DFT results

Within r2SCAN, Sc at the Σ7 [-111] symmetric tilt boundary with a (321) boundary plane in bcc Mo (substituting on the most compressed Mo site, one solute atom per 0.93 nm²) (remark: this method missed its lab check) is found to have an E_seg relative to a substitutional site in bulk Mo (negative if bound) of 0.28 eV.